Computed values

* α-cristobalite SiO2(101) slab bearing 4.9 single silanols (≡Si-OH) per square nanometer of surface, band of the antisymmetric C-H stretch of CH3 bonded to Si (6 modes per cell) at the reacting site before the step O-SiMe3* + SiH2(NEt2)2 → O-SiH2(NEt2)* + SiMe3(NEt2) (earlier: SiMe3(NMe2) binds at O-H and loses NMe2 as HNMe2), simulation cell of 1.6 nm²: DFT-PBEsol (remark: such values missed their lab check in r2SCAN+rVV10) intensity-weighted average harmonic wavenumber 3036 1/cm
* adsorbate-free Ru(0001), band of the rock of CH3 bonded to N (mixed with the antisymmetric N-C stretch of CH3 bonded to N; the 3rd highest in wavenumber of 4 such; one mode per cell) at the reacting site after the step Hf(NMe2)4 → Hf(NMe2)3* + NMe2*, simulation cell of 1.0 nm²: r2SCAN+rVV10 (remark: such values missed their lab check in r2SCAN+rVV10; the product may have lower forms) ω_harm 1035 1/cm, vibrational wavenumber in the harmonic approximation with hydrogen exchanged for deuterium 806 1/cm
* (0001) surface of β-Si3N4 bearing 6.0 NH2 and 6.0 NH per square nanometer, band of the Si-N stretch of NH2 bonded to Si (3 modes per cell) at the reacting site before the step N-H* + RuCp2 → N-Ru(C5H5)* + CpH, simulation cell of 1.5 nm²: HSE06-D3(BJ) (remark: such values missed their lab check in r2SCAN+rVV10) intensity-weighted average harmonic wavenumber 848 1/cm
* surface-hydroxylated α-Al2O3(0001) with bridge-bonded OH at an areal density of 15.3 nm⁻², band of the bend of OH bonded to two Al (mixed with the bend of OH bonded to two Al and Hf; the lower in wavenumber of 2 such; one mode per cell) at the reacting site after the step O-H* + HfBr4 → O-HfBr3* + HBr, simulation cell of 1.4 nm²: r2SCAN+rVV10 (remark: such values missed their lab check in r2SCAN+rVV10; the product may have lower forms) ω_harm 858 1/cm
* hydroxylated m-HfO2(001) with 7.6 bridging OH/nm², band of the antisymmetric Hf-O stretch of OH bonded to two Hf (mixed with the symmetric Hf-O stretch of OH bonded to two Hf; 2 modes per cell) at the reacting site before the step O-H* + HfCl4 → O-HfCl3* + HCl, simulation cell of 1.1 nm²: r2SCAN+rVV10 (remark: such values missed their lab check in r2SCAN+rVV10; less sure, as it couples to atoms that were held) intensity-weighted average harmonic wavenumber 522 1/cm
* H-terminated Si(001)-(2×1), band of the Sn-H stretch of SnH bonded to three Si (one mode per cell) at the reacting site before the step H* + H* → H2(g) (at neighbouring atoms of two dimers in one row (Si-H and Sn-H)), simulation cell of 2.4 nm²: rev-vdW-DF2 ω_harm 1784 1/cm
* 4H-SiC, defect pair of Al at the Si position and a C interstitial, 4H polytype, charge +3, Cs symmetry, local vibrational mode: the 6th highest of 7 found about its light atoms, mostly of atoms other than the defect's C and Al, in a phonon gap: DFT-r2SCAN (remark: its lab check passed, but had no case like this; further local modes may be missing) harmonic vibrational wavenumber 657 1/cm